First-principles data

Sn2CGe in P6_3mc, +2% biaxial strain in the (0001) plane; MACE-MPA-0 (machine-learned potential); volume 22.7 Å³ per atom
Cs2Zn2Cl3Br3 in P-6m2; GGA-PBE; volume 32.0 Å³ per atom
BiSb in P4/mmm; GGA-PBEsol; volume 31.3 Å³ per atom
MnZn2Te3 in Cm, -1.6% uniaxial strain along [100]; PET-OMat-S (machine-learned potential); volume 30.0 Å³ per atom